Formula	Space group	Case	Theory	Frequency below which heat is carried (50%) [cm-1]	Frequency below which heat is carried (90%) [cm-1]
ZnGaON	Pca21, No. 29	at T = 600 K	r²SCAN	70	181
TiFeIrAl	F-43m, No. 216	at T = 600 K	r²SCAN	95	279